compound; space group; theory; bulk modulus K [GPa]
SnAgLaSr; F-43m, no. 216; DFT-HSE06; 44
Ag2In2Zr2Te3Se3; Pm; DFT-PBEsol; 34
PtAg2F6; R-3, no. 148; PET-MAD-S 1.6 (machine-learned potential); 30
HgAg2Cl2Br2; C2, no. 5; MACE-MPA-0 (machine-learned potential); 8
Ga3Sc2La; P4/mmm, no. 123; DFT-HSE06; 71
Cs2MgCdAs2; P-4m2; PET-OMAD-S (machine-learned potential); 23
TaCoAl5; P4/mmm; DFT-HSE06; 139
PbGaTi4; P-6m2, no. 187; DFT-PBEsol; 123
Li3YAs2; P-3m1; PET-MAD-S 1.6 (machine-learned potential); 56
BiMg2Li3O6; C2/m, no. 12; MACE-MPA-0 (machine-learned potential); 94
HfAg2I6; R-3, no. 148; rVV10; 21
AgPt2V; P4/mmm, no. 123; PET-OMat-S (machine-learned potential); 168